Calculated properties

When cyclo-CH2CHCHCHCHCH adsorbed on Mo(321) is calculated with rev-vdW-DF2, the shortest adsorbate-to-substrate C–Mo bond distance is 2.27 Å and the maximum C–C bond distance in the adsorbate is 1.53 Å.